Calculated properties

[HSE06-D3(BJ)] β-phase Si3N4 (0001) surface with areal densities of 6.0 NH2/nm² and 6.0 NH/nm², band of the C-H stretch of CH bonded to two C and Ru (5 modes per cell) at the reacting site after the step N-H* + RuCp2 → N-Ru(C5H5)* + CpH, A_cell = 1.5 nm² (remark: the product may have lower forms): bond length averaged over the stretching bonds = 1.081 Å
[PBEsol] α-cristobalite SiO2(101) with 2.4 OSiMe3 and 2.4 OH per nm², band of the antisymmetric Si-C stretch of CH3 bonded to Si (mixed with the rock of CH3 bonded to Si; motion of the slab's own bonds; one mode per cell) at the reacting site before the step O-H* + HfCl4 → O-HfCl3* + HCl, 1.6 nm² cell (remark: one of several forms of this termination): bond length averaged over the stretching bonds = 1.863 Å
[r2SCAN+rVV10] bare Cu(100), band of the antisymmetric Cu-N stretch of N bonded to two C and two Cu (mixed with the skeletal bend at N bonded to two C and two Cu; one mode per cell) at the reacting site after the step SiMe3(NMe2) → SiMe3* + NMe2*, 1.0 nm² cell (remark: the product may have lower forms): bond length averaged over the stretching bonds = 1.993 Å, longitudinal Cartesian force constant between the bonded atoms = 5.2 eV/Å², relative contribution of the named vibration to the band = 45 %
[rev-vdW-DF2] bare Ge(100), with buckled dimers (p(2×2)), band of the C-H stretch of CH3 bonded to N (the lower in wavenumber of 2 such; one mode per cell) at the reacting site after the step SiMe3(NMe2) → SiMe3* + NMe2*, 1.3 nm² cell (remark: the product may have lower forms): bond length averaged over the stretching bonds = 1.115 Å
[rev-vdW-DF2] hydroxylated monoclinic HfO2(-111) with terminal and bridging OH densities of 2.3 and 2.3 nm⁻² respectively, band of the Hf-O stretch of OH bonded to two Hf (one mode per cell) at the reacting site after the step O-H* + MoOCl4 → O-MoOCl3* + HCl, A_cell = 1.3 nm² (remark: other bonds also changed, which the equation doesn't show; the product may have lower forms): bond length averaged over the stretching bonds = 2.077 Å
[r2SCAN+rVV10] Si(111) surface with all other sites capped by H, band of the symmetric Si-H stretch of SiH3 bonded to Si (one mode per cell) at the reacting site after the step Si2H6(g) → Si2H5* + H* (at two neighbouring top atoms (bare Si and bare Si)), A_cell = 1.2 nm² (remark: the product may have lower forms): bond length averaged over the stretching bonds = 1.486 Å, longitudinal Cartesian force constant between the bonded atoms = 16.6 eV/Å²
[r2SCAN+rVV10] OH-terminated amorphous InGaZnO4 (6.9 OH nm⁻²), band of the O-H stretch of weakly hydrogen-bonded OH bonded to two Zn (one mode per cell) at the reacting site after the step O-H* + O-MoO2Cl* → (O)2MoO2* + HCl (earlier: MoO2Cl2 binds at O-H and loses Cl as HCl), A_cell = 1.2 nm² (remark: one small patch, and a learned potential made the glass; the product may have lower forms): bond length averaged over the stretching bonds = 0.963 Å, longitudinal Cartesian force constant between the bonded atoms = 49.2 eV/Å², hydrogen-to-oxygen distance in the hydrogen bond = 2.50 Å
[r2SCAN+rVV10] adsorbate-free Mo(110), band of the C-H stretch of CH3 bonded to three Mo (one mode per cell) at the reacting site before the step Me* → CH2* + H* (earlier: Me is adsorbed alone), A_cell = 1.1 nm²: bond length averaged over the stretching bonds = 1.110 Å, longitudinal Cartesian force constant between the bonded atoms = 26.2 eV/Å²
[r2SCAN+rVV10] adsorbate-free Ir(111), band of the symmetric C-H stretch of CH3 bonded to Ir (one mode per cell) at the reacting site after the step GaMe3 → GaMe2* + Me*, A_cell = 1.0 nm² (remark: the product may have lower forms): bond length averaged over the stretching bonds = 1.093 Å, longitudinal Cartesian force constant between the bonded atoms = 30.1 eV/Å²
[PBEsol] adsorbate-free Ru(0001), band of the antisymmetric C-H stretch of CH3 bonded to In (4 modes per cell) at the reacting site after the step InMe3 → InMe2* + Me*, A_cell = 1.0 nm² (remark: the product may have lower forms): bond length averaged over the stretching bonds = 1.101 Å
[r2SCAN+rVV10] bare wurtzite ZnO(10-10), band of the symmetric Mo-O stretch of O bonded to Mo and three Zn (mixed with the Zn-O stretch of O bonded to Mo and three Zn; one mode per cell) at the reacting site after the step MoO2Cl2 → MoO2Cl* + Cl*, 1.3 nm² cell (remark: the product may have lower forms): bond length averaged over the stretching bonds = 1.983 Å, longitudinal Cartesian force constant between the bonded atoms = 9.4 eV/Å², relative contribution of the named vibration to the band = 57 %
[HSE06-D3(BJ)] adsorbate-free MgO(100), band of the C-H stretch of CH3 bonded to N (the highest in wavenumber of 3 such; 2 modes per cell) at the reacting site after the step SiMe3(NMe2) → SiMe3* + NMe2*, A_cell = 1.4 nm² (remark: the product may have lower forms): bond length averaged over the stretching bonds = 1.095 Å